DFT (PBEsol) run on La2ScAlO6 [C2/m] finished: hole mass (harmonic mean over directions) = 1.453 m_e, shear modulus (Hill average) = 86.53 GPa, Young's modulus (Hill average) = 223.5 GPa, Poisson's ratio (Hill average) = 0.292, longitudinal speed of sound in a polycrystal = 6.874 km/s
PET-OMat-S (machine-learned potential) run on MgY2Ag [P4mm] finished: bulk modulus = 45 GPa